Compound	Symmetry	Method	Remark	Mixing energy relative to InGa2 and CdGa2 in the Fd-3m structure [meV per atom]
CdIn3Ga8 intermetallic	P-4m2	r2SCAN	doubtful: the cell and its end members may not have kept one structure	7.158